DFT results

| compound | symmetry | case | method | cleaving energy [J/m2] |
|---|---|---|---|---|
| rhombohedral indium tin telluride InSnTe | R-3m | sheet, 1L nanosheet | PET-OMAD-S+D3(BJ) (machine-learned potential) | 0.5 |
| rhombohedral Ca2SCl2 | R-3m | sheet, 1L nanosheet | r2SCAN+D3(BJ) | 0.2 |
| ZrPtSSe3 | Pm | sheet, 1 layer | HSE06+D3 | 0.3 |
| rhombohedral copper tin chloride Cu2SnCl6 | R-3 | sheet, 1L nanosheet | r2SCAN+D3(BJ) | 0.3 |
| InClBr2 | P1 | sheet, 1 layer | r2SCAN+rVV10 | 0.2 |
| monoclinic Hf2Sn3S9Se | Cm | sheet, number of layers: 2 | PET-MAD-S 1.6+D3(BJ) (machine-learned potential) | 0.3 |
| SnI2 | C2/m | sheet, 2 layers | r2SCAN+rVV10 | 0.2 |
| Al3B5N5P3 | Cm | sheet, 2 layers | PET-MAD-S 1.6+D3(BJ) (machine-learned potential) | 0.3 |
| trigonal Mg2Al2Se3Te2 | P-3m1 | sheet, number of layers: 2 | HSE06+D3 | 0.2 |
| 2H-VS2 | P63/mmc | sheet, 3 layers | rev-vdW-DF2 | 0.4 |
| rhombohedral nickel iodide NiI3 | R-3 | sheet, number of layers: 2 | r2SCAN+rVV10 | 0.3 |
| In2S3 | Pbam | sheet, 2 layers | rVV10 | 0.4 |
| monoclinic WMo3Se4Te4 | Cm | sheet, number of layers: 2 | HSE06+D3 | 0.4 |
| monoclinic ordered MoSe1.5Te0.5 | P2/m | sheet, number of layers: 3 | rev-vdW-DF2 | 0.4 |
| rhombohedral Bi2PoSe2 | R3m | sheet, number of layers: 2 | rVV10 | 0.6 |
| monoclinic lithium scandium iodide LiScI4 | C2/m | sheet, 1L nanosheet | DFT-LDA | 0.2 |